Compound, Symmetry, Case, Theory, Remark, Result
AlGa2AsSb2, "P3m1, #156", -, GGA-PBE, -, length of lattice vector a 4.301 Å; length of lattice vector c 10.50 Å; theoretical density 4.786 g/cc; mean nearest-neighbour distance 2.589 Å
GaBiSe2Te, -, "2D form, in the unit cell of BiSbSe2Te", GGA-PBEsol, doubtful, electron affinity (EA) 5.50 eV